| Crystal | Symmetry | Theory | Result |
|---|---|---|---|
| Sc2ZnSb | Amm2 | r2SCAN meta-GGA | ε_2^inter(3 eV) 12; ε_2^inter(5 eV) 11 |
| YMgCuZn | #216 | r2SCAN meta-GGA | formation energy -0.27 eV per atom |
| ordered ScAs0.25P0.75 | #65 | r2SCAN meta-GGA | average volume per atom 19.2 A^3/atom |
| La2MgCu2 | P4/mbm | r2SCAN meta-GGA | ε_2^inter(3 eV) 9.1; ε_2^inter(5 eV) 5.6 |
| Sc3B4 | #71 | r2SCAN meta-GGA | average volume per atom 12.0 A^3/atom |
| TlPbBiS3 | #11 | r2SCAN+rVV10 | magnitude of the Bi quadrupole coupling constant 27.1 MHz; Bi NQR frequency ν_NQR (highest line) 4.31 MHz |
| SrY2Ag2 | #127 | r2SCAN meta-GGA | mean Bader atomic volume of strontium 23.7 Å^3; mean Bader atomic volume of yttrium 22.0 Å^3; mean Bader atomic volume of silver 37.3 Å^3 |
| K3EuGe2O7 | P63/mmc | r2SCAN shifted to the HSE06 gap | RI at 589 nm (polarization ⊥ c) 1.60; refractive index for 589 nm light polarised parallel to the c-axis 1.61 |